| compound | space group | method | calculated band-gap energy [eV] |
|---|---|---|---|
| MoS35W18 | P3m1 | DFT-HSE06 | 1.30 |
| Ca3GeSSe3 | R3m | G0W0 with spin-orbit coupling | 2.59 |
| CaCuMo3Na3O12 | Ia-3 | DFT-r2SCAN | 1.60 |
| O9Ru2Sr4 | P321 | DFT-HSE06 | 2.74 |
| Y2Te5O13 | P-1 | DFT-HSE06 | 4.21 |
| Al2BeO6Si | P-1 | TASK | 7.70 |
| CuIn2Pt2SbZr3 | I-4m2 | DFT-r2SCAN | 0.45 |
| AgBaO6SbZr | P4/nmm | DFT-HSE06 | 4.27 |